Simulation summary

Task: estimate the r2SCAN+rVV10 result for a gain peak (mostly the Si-H stretch of SiH bonded to three Si) in the infrared difference spectrum (after less before, reacting groups only, field normal to the surface, 20 cm-1 line width) of the step GeH3CH3(g) → GeH2CH3* + H* (at the two atoms of one dimer (bare Si and bare Si)) on clean (2 × 1) Si(001) surface (A_cell = 2.4 nm²) (remark: not checked against measurements; the product may have lower forms).
Answer: infrared intensity per cell of a single line as high as the gain peak 12 km/mol